Compound & Space group & Functional & Real part of the dielectric function at 633 nm & Imaginary permittivity ε″ at 633 nm \\
\hline
VNi3Ga2 & P4/mmm & r²SCAN & 1.9 & 17 \\